With r2SCAN+U, we obtain for CuFeGaO4 (Imma) a bulk modulus B_0 of 181 GPa. With Boltzmann equation in r2SCAN, we obtain for CaPbTe2 (R-3m) (temperature: 300) an average κ_L at 300 K (BTE, r2SCAN) of 1.38 W/m·K, a lattice thermal conductivity along the least conductive direction at 300 K (r2SCAN) of 1.37 W/m·K, a κ_L,max/κ_L,min (r2SCAN, 300 K) of 1.03, a mean phonon Γ/ω (r2SCAN, 300 K) of 3.3 % and a relative coherence contribution to the lattice thermal conductivity at 300 K (BTE, r2SCAN) of 7.06 %. Calculations on NiY2 (C2/m) with DFT-r2SCAN yield a ΔH_f of -0.25 eV per atom. Calculations on ordered Cd0.25Zn0.75S (I-42m) with r2SCAN's harmonic phonons yield a zero-point renormalization of the band gap at fixed lattice parameters (r2SCAN phonons) of -97 meV and an electron–phonon band gap shift at 300 K from r2SCAN phonons, excluding thermal expansion of -172 meV. With DFT-r2SCAN, we obtain for Ca2Ga2SiO8H2 (I-42m) a shear modulus of 44 GPa and a modulus of elasticity of 114 GPa. Calculations on Cu2Ba2O3(001) surface (C2/m) with DFT-r2SCAN yield a surface energy of 0.57 J/m². Calculations on chalcopyrite silver gallium sulfide (I-42d) with DD-r2SCANH with spin-orbit coupling yield a calculated E_gap of 2.60 eV. As measured, AgGaS2 (I-42d) has a band gap of 2.62 eV (298 K). With DFT-r2SCAN, we obtain for Tl2CoF5 (P4/mmm) a net magnetic moment μ of 0.00 Bohr magnetons per atom. With AMSET without the carriers' screening of phonons (r2SCAN's bands fitted to HSE06's, with spin-orbit coupling), we obtain for Zn2CdMgTe4 (I-42m) a hole mobility at 600 K (AMSET) of 20 cm²/Vs, a p-type PF_max (AMSET, 600 K) of 11.4 μW/(cm K²), a Seebeck coefficient calculated with AMSET at 600 K and a hole concentration of 10¹⁹ cm⁻³ of 389 uV/K, a p-type zT_max at 600 K for an assumed κ_lat of 0.48, an AMSET hole mobility along the second-best axis at 600 K of 20 cm²/Vs and a polar optical phonon scattering rate of holes in the pure crystal at 600 K of 126.0 per ps. Calculations on Y2BaTe4 (Pnma) with phonons at Γ and the response to a field (r2SCAN+rVV10) yield a low-frequency dielectric constant used as input to AMSET of 14.9 and an effective polar optical phonon energy of 21 meV. Calculations on CdSn2Bi2 (I4/mmm) with r2SCAN+rVV10 yield a crystal density of 7.39 g/cc, an E_hull (compound itself excluded from the hull) of 267 meV/atom, a cohesive energy (E_coh) of 2.40 eV per atom and a total DOS at the Fermi energy of 0.34 per eV per atom. With DFT-r2SCAN, we obtain for AlAg2BS4(102) surface (I-4) a surface energy of 0.48 J/m². With Boltzmann equation in r2SCAN, we obtain for β-strontium orthosilicate (P21/c) a relative coherence contribution to the lattice thermal conductivity at 300 K (BTE, r2SCAN) of 23.87 %, a κ_L,max/κ_L,min (r2SCAN, 300 K) of 1.54, a lattice thermal conductivity along the least conductive direction at 300 K (r2SCAN) of 1.48 W/m·K, a mean phonon Γ/ω (r2SCAN, 300 K) of 3.2 % and an average κ_L at 300 K (BTE, r2SCAN) of 1.81 W/m·K. With DFT-HSE06, we obtain for Bi2InO4F (C2/m) a volume of 14.1 Å^3/atom. Calculations on ordered Hf0.25Zr0.75N (P-3m1) with DFT-r2SCAN yield a ΔH_f of -1.96 eV per atom. With DFT-HSE06, we obtain for ScInB2O6 (R-3) a volume of 10.2 Å^3/atom.